DFT results

We ran rev-vdW-DF2 on C at the coincidence interface of Mo(110) with two sheets of graphene (one solute atom per 1.12 nm², matched at 16:22 surface cells, rotated by 6.2°, graphene strained by -0.1% and -2.6%) (remark: not checked against measurements; an idealized interface, with no sites tried inside the graphene) and found that its E_seg,min (from a bulk Mo interstitial site, negative if bound) is -1.76 eV.